{"compound": "Ti diffusion along the coincidence interface of Rh(111) with Ti-terminated TiN(111)", "system": "matched at 16:13 surface cells, rotated by 13.9°, TiN strained by -0.4% and -0.4%", "method": "r²SCAN", "remark": "this method missed its lab check; an idealized interface", "energy of the substitutional Ti above the most stable state of Ti there [eV]": 0.00}
{"compound": "Ti diffusion along the Σ7 (321)[-111] symmetric tilt grain boundary in fcc Ir", "method": "PBEsol", "remark": "the same calculation in r2SCAN missed its lab check", "energy of the substitutional Ti above the most stable state of Ti there [eV]": 0.00, "energy of the pair of substitutional Ti and a vacancy on Ir sites above the most stable state of Ti there [eV]": 1.24}